Computed values

1. Au13Al2 (#2): r2SCAN meta-GGA DOS at the Fermi level (SOC included) 0.30 per eV per atom
2. FePd13 (#12): r2SCAN meta-GGA V_zz(Fe) 2.26 ×10²¹ V/m², EFG asymmetry (Fe) 0.76
3. Mg2Au3Sn (#123): r2SCAN meta-GGA mean atoms-in-molecules (AIM) charge on Mg 1.63 e, mean atoms-in-molecules (AIM) charge on Au -1.23 e, mean atoms-in-molecules (AIM) charge on Sn 0.43 e
4. PdTeI (#131): r2SCAN+rVV10 mean atomic volume 29.3 Å³/atom
5. FeGaIrO6 (P-31c): HSE06 hybrid DFT calculated direct gap E_g^dir 1.24 eV
6. Sn2P2O7 (C2/c): r2SCAN+rVV10 2p-projected electron count per O site in the occupied bands 5.0, normalized first moment of the occupied O 2p projected density of states about the VBM -4.53 eV
7. Rb2Mo2O7 (#40): r2SCAN shifted to the HSE06 gap direct-transition absorption onset at α = 1 × 10⁴ cm⁻¹ 4.91 eV, calculated onset–gap separation (E_onset − E_gap) 0.07 eV, direct-transition absorption onset at α = 10 × 10⁴ cm⁻¹ 5.03 eV, α_direct at λ = 589 nm 0.00 per μm, η_max of an ideal 0.5 μm thick solar cell (direct transitions only) 0.0 %
8. C14H9CuNO5 (#4): r2SCAN+rVV10 magnetization M 0.03 μ_B/atom